First-principles data

Q: What does harmonic transition-state theory on optB88-vdW//rev-vdW-DF2 give for the reaction Pt(cyclo[CCHCHCHCH])(CH3)3* → Pt(CH3)3* + cyclo[CCHCHCHCH]* on Si-terminated PtSi(011) (axes b < a < c) (remark: the same calculation in rev-vdW-DF2 missed its lab check on barriers)?
A: The 200 °C forward rate constant, log10(k/s⁻¹) is 5.8, the 300 °C forward rate constant, log10(k/s⁻¹) is 7.2, the 400 °C forward rate constant, log10(k/s⁻¹) is 8.1 and the log10(k_rev/s⁻¹) at 300 °C, per site at unit coverages is 1.8.